First-principles data

## a-InGaZnO4 (cooling rate 270 K/ps), O atom (bonded to 2 In, 1 Ga and 1 Zn; 2.72 Å from the defect) at an O vacancy (charge +2; the missing O was bonded to 2 In and 2 Zn; nearest metals In at 2.2 Å, In at 2.4 Å, Zn at 2.7 Å, Zn at 2.9 Å and Zn at 3.1 Å)
HSE06 on r2SCAN geometries results
remark: such values missed their lab check; a learned potential made the glass
¹⁷O quadrupolar coupling constant C_Q: -2.99 MHz